Calculated properties

We ran MACE-MPA-0 (machine-learned potential) on LaGd₂In (space group P4/mmm) (remark: not the ground state) and found that its elastic constant C44 is 37.66 GPa, its Poisson's ratio (Hill average) is 0.268, its longitudinal speed of sound in a polycrystal is 3.236 km/s, its transverse speed of sound in a polycrystal is 1.823 km/s and its elastic Debye temperature is 192.3 K.

When Mg₄ScAg (space group P4/mmm) is calculated with MACE-MPA-0 (machine-learned potential), the elastic constant C44 is 40.64 GPa, the Poisson's ratio (Hill average) is 0.305, the longitudinal speed of sound in a polycrystal is 4.837 km/s, the transverse speed of sound in a polycrystal is 2.560 km/s and the elastic Debye temperature is 305.9 K.

When Ag2ZnTiTe4 (space group I-4) is calculated with SevenNet-l3i5 (machine-learned potential), the elastic constant C44 is 13.69 GPa, the Poisson's ratio (Hill average) is 0.388, the longitudinal speed of sound in a polycrystal is 3.100 km/s, the transverse speed of sound in a polycrystal is 1.327 km/s and the elastic Debye temperature is 140.3 K.

When Lu₂TeH₄ (space group R-3m) is calculated with MACE-MPA-0 (machine-learned potential), the elastic constant C44 is 49.23 GPa, the Poisson's ratio (Hill average) is 0.216, the longitudinal speed of sound in a polycrystal is 4.088 km/s, the transverse speed of sound in a polycrystal is 2.460 km/s and the elastic Debye temperature is 348.8 K.

When MgZn₂SeTe₂ (space group P3m1) is calculated with PET-MAD-S 1.6 (machine-learned potential), the elastic constant C44 is 15.71 GPa, the Poisson's ratio (Hill average) is 0.305, the longitudinal speed of sound in a polycrystal is 3.838 km/s, the transverse speed of sound in a polycrystal is 2.031 km/s and the elastic Debye temperature is 222.4 K.

We ran SevenNet-l3i5 (machine-learned potential) on ScTlSnBr₆ (space group P312) and found that its elastic constant C44 is 4.01 GPa, its Poisson's ratio (Hill average) is 0.371, its longitudinal speed of sound in a polycrystal is 1.951 km/s, its transverse speed of sound in a polycrystal is 0.884 km/s and its elastic Debye temperature is 87.65 K.

When KInCl₄ (space group I4₁/a) is calculated with PET-MAD-S 1.6 (machine-learned potential), the elastic constant C44 is 6.54 GPa, the highest zone-centre vibration of the computed cell is 316.6 cm⁻¹, the Poisson's ratio (Hill average) is 0.306, the longitudinal speed of sound in a polycrystal is 2.940 km/s, the transverse speed of sound in a polycrystal is 1.553 km/s and the elastic Debye temperature is 166.0 K.

We ran DFT-PBEsol on Hg₅Se₃Te₂ (space group R3m) and found that its elastic constant C44 is 11.97 GPa, its Poisson's ratio (Hill average) is 0.366, its longitudinal speed of sound in a polycrystal is 2.853 km/s, its transverse speed of sound in a polycrystal is 1.310 km/s and its elastic Debye temperature is 139.8 K.

We ran SevenNet-0 (machine-learned potential) on Cu₈Ge (space group I4/mmm) and found that its elastic constant C44 is 36.12 GPa, its Poisson's ratio (Hill average) is 0.402, its longitudinal speed of sound in a polycrystal is 4.408 km/s, its transverse speed of sound in a polycrystal is 1.781 km/s and its elastic Debye temperature is 260.2 K.

We ran DFT-PBEsol on Rb₂FeBr₄ (space group I4/mmm) (remark: not the ground state) and found that its elastic constant C44 is -20.09 GPa and its largest spin moment on one atom is 3.511 μB.

When YOs (space group P63/mmc) is calculated with MACE-MPA-0 (machine-learned potential), the elastic constant C44 is 25.58 GPa, the Poisson's ratio (Hill average) is 0.336, the longitudinal speed of sound in a polycrystal is 4.126 km/s, the transverse speed of sound in a polycrystal is 2.051 km/s and the elastic Debye temperature is 237.8 K.

When BaGaBi (space group P3m1) is calculated with PET-OMAD-S (machine-learned potential), the elastic constant C44 is 24.51 GPa, the Poisson's ratio (Hill average) is 0.298, the longitudinal speed of sound in a polycrystal is 2.643 km/s, the transverse speed of sound in a polycrystal is 1.418 km/s and the elastic Debye temperature is 147.3 K.

We ran PET-OMAD-S (machine-learned potential) on Mg₃Cd₃S₅Se (space group P3m1) and found that its elastic constant C44 is 13.87 GPa, its Poisson's ratio (Hill average) is 0.373, its longitudinal speed of sound in a polycrystal is 4.530 km/s, its transverse speed of sound in a polycrystal is 2.037 km/s and its elastic Debye temperature is 236.4 K.

We ran PET-MAD-S 1.6 (machine-learned potential) on MgHg₃S₂Te₂ (space group R3m) and found that its elastic constant C44 is 4.30 GPa, its Poisson's ratio (Hill average) is 0.402, its longitudinal speed of sound in a polycrystal is 2.893 km/s, its transverse speed of sound in a polycrystal is 1.170 km/s and its elastic Debye temperature is 126.7 K.

When Mg2Hg2ZnS5 (space group R3m) is calculated with PET-OMat-S (machine-learned potential), the elastic constant C44 is 17.61 GPa, the Poisson's ratio (Hill average) is 0.339, the longitudinal speed of sound in a polycrystal is 4.160 km/s, the transverse speed of sound in a polycrystal is 2.055 km/s and the elastic Debye temperature is 238.2 K.

When FeNi₅ (space group P-62m) is calculated with MACE-MPA-0 (machine-learned potential), the elastic constant C44 is 71.43 GPa, the Poisson's ratio (Hill average) is 0.309, the longitudinal speed of sound in a polycrystal is 6.002 km/s, the transverse speed of sound in a polycrystal is 3.152 km/s and the elastic Debye temperature is 471.2 K.

When Mg4GaSn (space group P4/mmm) is calculated with PET-MAD-S 1.6 (machine-learned potential), the elastic constant C44 is 33.12 GPa, the Poisson's ratio (Hill average) is 0.218, the longitudinal speed of sound in a polycrystal is 5.067 km/s, the transverse speed of sound in a polycrystal is 3.042 km/s and the elastic Debye temperature is 347.0 K.

We ran PET-OMAD-S (machine-learned potential) on Hf₃ZrH₈ (space group I4/mmm) and found that its elastic constant C44 is 35.01 GPa, its highest zone-centre vibration of the computed cell is 1365 cm⁻¹, its energy of mixing from ZrH2 and HfH2 in the I4/mmm structure is 0.166 meV/atom, its Poisson's ratio (Hill average) is 0.413, its longitudinal speed of sound in a polycrystal is 4.327 km/s and its transverse speed of sound in a polycrystal is 1.666 km/s.

When Tl₂Ga₂AlAs₅ (space group R3m) is calculated with PET-OMAD-S (machine-learned potential), the elastic constant C44 is 22.96 GPa, the Poisson's ratio (Hill average) is 0.299, the longitudinal speed of sound in a polycrystal is 3.814 km/s, the transverse speed of sound in a polycrystal is 2.042 km/s and the elastic Debye temperature is 230.2 K.

We ran PET-OMat-S (machine-learned potential) on InGa4P5 (space group R3m) and found that its elastic constant C44 is 39.21 GPa, its Poisson's ratio (Hill average) is 0.245, its Vickers hardness (empirical estimate) is 6.613 GPa, its longitudinal speed of sound in a polycrystal is 5.590 km/s, its transverse speed of sound in a polycrystal is 3.249 km/s and its elastic Debye temperature is 383.3 K.

We ran PET-OMat-S (machine-learned potential) on CaGa₂Si₂ (space group P-3m1) and found that its elastic constant C44 is 20.08 GPa, its Poisson's ratio (Hill average) is 0.295, its longitudinal speed of sound in a polycrystal is 4.837 km/s, its transverse speed of sound in a polycrystal is 2.609 km/s and its elastic Debye temperature is 312.1 K.

We ran DFT (r2SCAN) on MgSc₃Co₂ (space group P4/mmm) and found that its elastic constant C44 is 59.05 GPa, its largest spin moment on one atom is 1.276 μB, its Poisson's ratio (Hill average) is 0.228, its longitudinal speed of sound in a polycrystal is 5.694 km/s, its transverse speed of sound in a polycrystal is 3.379 km/s and its elastic Debye temperature is 422.5 K.

We ran PET-OMat-S (machine-learned potential) on TaV2W3C3 (space group P3m1) and found that its elastic constant C44 is 104.8 GPa, its Poisson's ratio (Hill average) is 0.287, its longitudinal speed of sound in a polycrystal is 5.745 km/s, its transverse speed of sound in a polycrystal is 3.141 km/s and its elastic Debye temperature is 451.6 K.

When Cd₆Be₂Se₅Te₃ (space group P3m1) is calculated with DFT-PBEsol, the elastic constant C44 is 13.49 GPa, the Poisson's ratio (Hill average) is 0.364, the longitudinal speed of sound in a polycrystal is 3.534 km/s, the transverse speed of sound in a polycrystal is 1.636 km/s and the elastic Debye temperature is 182.1 K.

When Si₅C₂Ge₃ (space group R3m) is calculated with MACE-MPA-0 (machine-learned potential), the elastic constant C44 is 38.30 GPa, the Poisson's ratio (Hill average) is 0.320, the Vickers hardness (empirical estimate) is 4.862 GPa, the longitudinal speed of sound in a polycrystal is 5.655 km/s, the transverse speed of sound in a polycrystal is 2.910 km/s and the elastic Debye temperature is 379.6 K.

When Rb2Ag2SeTe (space group P-6m2) is calculated with DFT (LDA), the elastic constant C44 is 14.73 GPa, the Poisson's ratio (Hill average) is 0.277, the longitudinal speed of sound in a polycrystal is 3.217 km/s, the transverse speed of sound in a polycrystal is 1.787 km/s and the elastic Debye temperature is 192.1 K.

When BaAuGaGe2 (space group I-4m2) is calculated with PET-MAD-S 1.6 (machine-learned potential), the elastic constant C44 is 28.48 GPa, the Poisson's ratio (Hill average) is 0.330, the longitudinal speed of sound in a polycrystal is 3.355 km/s, the transverse speed of sound in a polycrystal is 1.690 km/s and the elastic Debye temperature is 199.4 K.

When CdHg₂SeTe₂ (space group I-4m2) is calculated with PET-OMAD-S (machine-learned potential), the elastic constant C44 is 19.18 GPa, the Poisson's ratio (Hill average) is 0.360, the longitudinal speed of sound in a polycrystal is 2.901 km/s, the transverse speed of sound in a polycrystal is 1.357 km/s and the elastic Debye temperature is 142.5 K.

When K₂BeGeTe₄ (space group I-4) is calculated with PET-OMat-S (machine-learned potential), the elastic constant C44 is 10.67 GPa, the Poisson's ratio (Hill average) is 0.366, the longitudinal speed of sound in a polycrystal is 2.643 km/s, the transverse speed of sound in a polycrystal is 1.215 km/s and the elastic Debye temperature is 124.7 K.

We ran SevenNet-0 (machine-learned potential) on AgHg₂GaO₄ (space group I-42m) and found that its elastic constant C44 is 15.61 GPa and its Poisson's ratio (Hill average) is 0.451.

When Ti₂In (space group P6₃/mmc) is calculated with PET-OMAD-S (machine-learned potential), the elastic constant C44 is 45.24 GPa, the Poisson's ratio (Hill average) is 0.303, the longitudinal speed of sound in a polycrystal is 5.089 km/s, the transverse speed of sound in a polycrystal is 2.704 km/s and the elastic Debye temperature is 343.7 K.

We ran MACE-MPA-0 (machine-learned potential) on HfNiGa (space group I4mm) and found that its elastic constant C44 is 72.90 GPa, its Poisson's ratio (Hill average) is 0.324, its longitudinal speed of sound in a polycrystal is 4.277 km/s, its transverse speed of sound in a polycrystal is 2.180 km/s and its elastic Debye temperature is 291.6 K.